Simulation summary

| compound | system | method | remark | result |
|---|---|---|---|---|
| Ge-Ge bond scission of the Ge model cluster GeH₂(OH)-GeH₃ by HF in the presence of H₃O⁺ in water | 1 M pre-complexed etchant, +3 explicit H2O, direct reaction, no adduct formed | PBE0-D3(BJ)/SMD//B3LYP-D4 | this method missed its lab check | Gibbs energy of the reactant complex relative to the separated reactants (25 °C) 14.9 kJ/mol; Gibbs energy of the transition state relative to the separated reactants (Ge-F forms, Ge-Ge breaks and 3 H transfers, 25 °C) 155.5 kJ/mol; Gibbs energy of the product complex relative to the separated reactants (25 °C) 11.2 kJ/mol |
| O vacancy near the interface of monoclinic-phase HfO₂(001) on an amorphous SiO₂ layer | 0.8 Å into the monoclinic HfO2 from interface 2, total charge 0, reaction: among the atoms of the O vacancy + H2, a step that forms Hf-H | HSE | one path at one site in one model; the start was held apart, and is no minimum; not checked against measurements | reaction energy (final less initial state) -1.67 eV |